DFT results

MgSe2Zn(11-20) in P3m1, No. 156, 6.1 Å film by PBEsol -> surface formation energy 0.43 J/m2
HfPtSi(0 1 0) in Pnma, No. 62, 5.9 Å film by PET-OMat-S (machine-learned potential) -> surface formation energy 2.11 J/m2
HfZrO4 (HZO) in P-421m, No. 113, (0 0 1) slab, 6.4 Å film by PBE (remark: doubtful: it includes the strain energy of another functional's geometry) -> surface formation energy 1.41 J/m2
AuInTe2(11-20) in P3m1, No. 156, 9.3 Å film by PBE -> surface formation energy 0.11 J/m2
HfN2Zr(1 1 0) in P4/mmm, No. 123, 9.0 Å film by PET-OMAD-S (machine-learned potential) -> surface formation energy 1.41 J/m2
SeTe(1 0 0) in C2, No. 5, 22.3 Å film by PBE (remark: doubtful: it includes the strain energy of another functional's geometry) -> surface formation energy 0.57 J/m2
MoPb2 in P6222, (0001) surface, 7.6 Å film by PBEsol -> surface formation energy 0.35 J/m2
AgAl3Cu(11-20) in P3m1, No. 156, 6.3 Å film by PBEsol -> surface formation energy 0.99 J/m2
Cd3SeTe2(11-20) in P3m1, No. 156, 4.6 Å film by revPBE+D3 (remark: doubtful: it includes the strain energy of another functional's geometry) -> surface formation energy 0.37 J/m2
NbO4Ti(1 0 0) in Cmmm, No. 65, 9.9 Å film by PBEsol -> surface formation energy 0.96 J/m2
vacancy-ordered double perovskite cesium tin(IV) chloride(1 1 1), 6.2 Å film by PBE -> surface formation energy 0.06 J/m2
CaBe2Ge2 in P4/nmm, (100) surface, 12.1 Å film by PBEsol+D3(BJ) (remark: doubtful: it includes the strain energy of another functional's geometry) -> surface formation energy 1.45 J/m2
white tin (tin), (1 0 1) slab, 14.2 Å film by WC (remark: doubtful: it includes the strain energy of another functional's geometry) -> surface formation energy 0.44 J/m2 [observed: Sn (I41/amd): mean surface energy 0.685 J/m² (solid-vapour, at the melting point)]
WP2 in Cmc21, (010) surface, 5.6 Å film by PET-OMAD-S (machine-learned potential) -> surface formation energy 1.35 J/m2
fcc aluminum(3 1 1), 8.5 Å film by EAM (force field) -> surface formation energy 1.01 J/m2 [observed: Al (Fm-3m): mean surface energy 1.08 J/m² (at the melting point)]
WGe2 in I4/mmm, (001) surface, 4.1 Å film by PET-OMat-S (machine-learned potential) -> surface formation energy 1.34 J/m2